HSE predicts that copper-site indium (InCu) in CuTi<sub>2</sub>Te<sub>4</sub> (I4<sub>1</sub>/amd, tetragonal) (1/4 substitution) (remark: doubtful: it includes the strain energy of another functional's geometry) has a substitutional energy of -0.90 eV.

MACE-MPA-0 (machine-learned potential) predicts that silicon-site tin (SnSi) in orthorhombic zinc silicon nitride (Pna2<sub>1</sub>, orthorhombic) (1/8 substitution) has a substitutional energy of 3.99 eV.

HSE predicts that La substituting for Ba in BaNi3 (P63/mmc) (1 in 8) has a substitutional energy of -0.81 eV.

rVV10 gives Mg substituting for Bi in GeBi2Te4 (R-3m) (1 in 8) a substitutional energy of -0.61 eV.